AM05 predicts that a neutral C monovacancy (V_{C}) (site 6 of 6) in TaSiC2 in #156 (36-atom cell, chemical potentials of the pure elements) (remark: doubtful: it includes the strain energy of another functional's geometry) has an E_f of 1.45 eV.

PBE+D3(BJ) predicts that the neutral S self-interstitial (S_{i}) in InS in #12 (+1% biaxial (001) strain, 36-atom supercell, In-rich conditions) has an E_f of 2.03 eV.